Simulation summary

When monoclinic Rb₃Sc₂PuS₆ [C2/m, #12] is calculated with r2SCAN+rVV10 shifted to the HSE06 gap, the index of refraction at 589 nm almost perpendicular to the ab-plane is 2.14, the principal refractive index at 589 nm (4° from a) is 2.36 and the refractive index n along [010] at λ = 589 nm is 2.36.
When triclinic TlUH₂F₈ [P1̄, #2] is calculated with r2SCAN+rVV10 shifted to the HSE06 gap, the refractive index n at 35° from [010] (λ = 589 nm) is 1.54, the principal refractive index at 589 nm (25° from a) is 1.57 and the n(589 nm) at 22° from c is 1.60.
When rhombohedral RbCo₂SbBr₈ [R3̄, #148] is calculated with r2SCAN+U+rVV10 shifted to the HSE06 gap, the n(E ⊥ c) at 589 nm is 2.17 and the refractive index at 589 nm for light polarized along c is 2.20.
When tetragonal Sr₄CaO₅ [I4/m, #87] is calculated with r2SCAN shifted to the HSE06 gap, the n(E ⊥ c) at 589 nm is 1.86 and the refractive index at 589 nm for light polarized along c is 1.85.
We ran r2SCAN+rVV10 shifted to the HSE06 gap on RbUS4 [C2/c] and found that its principal refractive index at 589 nm (4° from a) is 2.45, its refractive index n along [010] at λ = 589 nm is 2.61 and its index of refraction at 589 nm almost perpendicular to the ab-plane is 2.87.
When AgP3S6 [P2/c] is calculated with r2SCAN+rVV10 shifted to the HSE06 gap, the refractive index at 589 nm nearly normal to the bc plane is 2.60, the refractive index n along [010] at λ = 589 nm is 2.91 and the n(589 nm) at 9° from c is 3.37.
When Mn2Pd3O8 [C2/m] is calculated with r2SCAN+U shifted to the HSE06 gap, the refractive index n along [010] at λ = 589 nm is 3.33, the n(589 nm) at 32° from c is 3.36 and the principal refractive index at 589 nm (46° from a) is 3.86.
When monoclinic Tl₄YCl₇ [C2/m, #12] is calculated with r2SCAN+rVV10 shifted to the HSE06 gap, the n(589 nm) at 23° from c is 2.01, the refractive index n along [010] at λ = 589 nm is 2.05 and the principal refractive index at 589 nm (38° from a) is 2.10.
When monoclinic Tl₂Pb₂O₃ [C2/c, #15] is calculated with r2SCAN shifted to the HSE06 gap, the principal refractive index at 589 nm (17° from a) is 2.69, the refractive index n along [010] at λ = 589 nm is 2.92 and the n(589 nm) at 11° from c is 2.98.
We ran r2SCAN+rVV10 shifted to the HSE06 gap on C11H13N5 [P-1] and found that its n(589 nm) at 39° from c is 1.53, its index of refraction at 589 nm for light polarized almost perpendicular to the ac-plane is 1.67 and its principal refractive index at 589 nm (45° from a) is 1.96.
We ran r2SCAN+rVV10 shifted to the HSE06 gap on triclinic CsPuSn₂Br₈ [P1̄, #2] and found that its refractive index n at 39° from [010] (λ = 589 nm) is 1.90, its n(589 nm) at 4° from c is 1.97 and its principal refractive index at 589 nm (37° from a) is 2.02.
When orthorhombic Rb₂Hg₃Te₄ [Pbcn, #60] is calculated with r2SCAN+rVV10 shifted to the HSE06 gap, the refractive index for 589 nm light polarised parallel to the a-axis is 3.24, the refractive index n along [010] at λ = 589 nm is 3.65 and the refractive index at 589 nm for light polarized along c is 3.47.
When Cs3Sm3NpS8 [R-3m] is calculated with r2SCAN+rVV10 shifted to the HSE06 gap, the n(E ⊥ c) at 589 nm is 2.23 and the refractive index at 589 nm for light polarized along c is 2.08.
When monoclinic CaLaGa₃OS₆ [P2₁, #4] is calculated with r2SCAN shifted to the HSE06 gap, the refractive index n along [010] at λ = 589 nm is 2.28, the refractive index at 589 nm for light polarized along c is 2.28 and the refractive index for 589 nm light polarised parallel to the a-axis is 2.38.
We ran r2SCAN shifted to the HSE06 gap on FrK2F3 [P-3m1] and found that its n(E ⊥ c) at 589 nm is 1.50 and its refractive index at 589 nm for light polarized along c is 1.49.
When trigonal TlSrSbI₆ [P312, #149] is calculated with r2SCAN+rVV10 shifted to the HSE06 gap, the n(E ⊥ c) at 589 nm is 2.57 and the refractive index at 589 nm for light polarized along c is 2.58.